wurtz-kesterite SnCdAg2S4 | HSE06 | theoretical band gap 1.58 eV
ZrW2N4 in P-31m, (0001) surface | r²SCAN | surface energy per unit area 2.09 J m⁻²
RhCuAl2 in Fm-3m | r²SCAN | cell volume per atom 13.2 A^3/atom
cubic La4Ge3 (lanthanum germanide) in I-43d | r²SCAN | net magnetization 0.00 Bohr magnetons per atom